Calculated properties

| Formula | System | Theory | Remark | Result |
|---|---|---|---|---|
| reaction TaBr5* + AlI3* → AlBrI3* + TaBr4* on the Al-terminated Al3Ta(110) surface | - | harmonic transition-state theory on r2SCAN+rVV10//rev-vdW-DF2 | the same calculation in rev-vdW-DF2 missed its lab check on barriers; further bonds break past the saddle | log10 of the forward rate constant in site⁻¹ s⁻¹ at 200 °C and unit coverages 2.4; log10 of the forward rate constant in site⁻¹ s⁻¹ at 300 °C and unit coverages 4.1; log10 of the forward rate constant in site⁻¹ s⁻¹ at 400 °C and unit coverages 5.4 |
| bond cleavage in (CH3)2NNH2* yielding CH3N(CH2)NH2* and H* on the (0001) facet of Ru after preadsorption of 1.9 C5H4Et per nm² | 1.59 nm² cell | harmonic transition-state theory on r2SCAN+rVV10//rev-vdW-DF2 | the same calculation in rev-vdW-DF2 missed its lab check on clean surfaces' barriers; may be too fast, as any rise to the separated fragments isn't counted | log10 of the forward rate coefficient in s⁻¹ at 200 °C 5.9; log10 of the forward rate coefficient in s⁻¹ at 300 °C 7.1; log10 of the forward rate coefficient in s⁻¹ at 400 °C 7.9 |
| the reaction HCOOH* → HCOO* + H* on Mo(110) precovered with 10.7 O per nm² | 1.12 nm² cell | harmonic transition-state theory on RPBE//rev-vdW-DF2 | the layer rearranges into a lower form than its reference; the layer has a lower arrangement that the search missed; counts from the reactant's rearranged layer; the top may be too high, as its layer is in a higher form than the reactant's | log10 of the forward rate coefficient in s⁻¹ at 200 °C 3.3; log10 of the forward rate coefficient in s⁻¹ at 300 °C 5.0; log10 of the forward rate coefficient in s⁻¹ at 400 °C 6.2; base-10 logarithm of the per-site reverse rate constant in s⁻¹ at 300 °C and unit coverages -4.4 |
| dissociation of adsorbed WO(OH)Cl2 into WO2Cl2* and H* on Si-terminated t-WSi2(112) (tetragonal) | - | harmonic transition-state theory on r2SCAN+rVV10//rev-vdW-DF2 | the same calculation in rev-vdW-DF2 missed its lab check on barriers; the surface itself rearranges | log10 of the forward rate coefficient in s⁻¹ at 200 °C 5.7; log10 of the forward rate coefficient in s⁻¹ at 300 °C 7.0; log10 of the forward rate coefficient in s⁻¹ at 400 °C 8.0 |
| reaction Ta(N(CH3)2)2(NH2)* → Ta(N(CH3)2)(NH2)* + N(CH3)2* on N-terminated ε-TaN(10-11) | - | harmonic transition-state theory on optB88-vdW//rev-vdW-DF2 | the same calculation in rev-vdW-DF2 missed its lab check on barriers | log10 of the forward rate coefficient in s⁻¹ at 200 °C 5.5; log10 of the forward rate coefficient in s⁻¹ at 300 °C 6.7; log10 of the forward rate coefficient in s⁻¹ at 400 °C 7.6; base-10 logarithm of the per-site reverse rate constant in s⁻¹ at 300 °C and unit coverages 3.8 |
| surface dissociation step H2(ad) → 2 H(ad) on rhodium(211) with a pre-existing hydrogen coverage of 15.0 atoms per nm² | 1.07 nm² cell | harmonic transition-state theory on optB88-vdW//rev-vdW-DF2 | the same calculation in rev-vdW-DF2 missed its lab check on clean surfaces' barriers; a pose with a barely broken bond is lower; an adsorbed state may be short-lived; only a state on top of the layer, and a chemisorbed one may have been missed; it may split as it lands; getting through the layer probably has a higher barrier | log10 of the forward rate coefficient in s⁻¹ at 200 °C 8.7; log10 of the forward rate coefficient in s⁻¹ at 300 °C 8.9; log10 of the forward rate coefficient in s⁻¹ at 400 °C 9.0 |
| decomposition of surface-bound CCH2OH to surface-bound CCHOH and hydrogen adatom on Ir(111) | - | harmonic transition-state theory on RPBE//rev-vdW-DF2 | - | log10 of the forward rate coefficient in s⁻¹ at 200 °C 6.4; log10 of the forward rate coefficient in s⁻¹ at 300 °C 7.4; log10 of the forward rate coefficient in s⁻¹ at 400 °C 8.1; base-10 logarithm of the per-site reverse rate constant in s⁻¹ at 300 °C and unit coverages 6.2 |
| decomposition of adsorbed SiF2I2 to adsorbed SiFI2 and adsorbed F on the silicon-terminated (10-11) face of hexagonal MoSi2 | - | harmonic transition-state theory on optB88-vdW//rev-vdW-DF2 | the same calculation in rev-vdW-DF2 missed its lab check on barriers | log10 of the forward rate coefficient in s⁻¹ at 200 °C 3.5; log10 of the forward rate coefficient in s⁻¹ at 300 °C 5.1; log10 of the forward rate coefficient in s⁻¹ at 400 °C 6.2; log10 of the probability of reaction per surface impingement from the gas at 300 °C -6.6 |
| reaction Mo((CH3)3CN)2(N(CH3)2)2(NH)* + H* → Mo((CH3)3CN)2(N(CH3)2)(NH)* + HN(CH3)2* on Mo/N-terminated β-Mo2N(001) | - | harmonic transition-state theory on RPBE//rev-vdW-DF2 | - | log10 of the forward rate constant in site⁻¹ s⁻¹ at 200 °C and unit coverages -3.0; log10 of the forward rate constant in site⁻¹ s⁻¹ at 300 °C and unit coverages -0.1; log10 of the forward rate constant in site⁻¹ s⁻¹ at 400 °C and unit coverages 2.0 |
| decomposition of surface-bound OC(O)C(O)O to surface-bound OC(O)CO and oxygen adatom on Cu(111) | - | harmonic transition-state theory on r2SCAN+rVV10//rev-vdW-DF2 | the same calculation in rev-vdW-DF2 missed its lab check on barriers | log10 of the forward rate coefficient in s⁻¹ at 200 °C -0.4; log10 of the forward rate coefficient in s⁻¹ at 300 °C 1.9; log10 of the forward rate coefficient in s⁻¹ at 400 °C 3.5; base-10 logarithm of the per-site reverse rate constant in s⁻¹ at 300 °C and unit coverages 9.3 |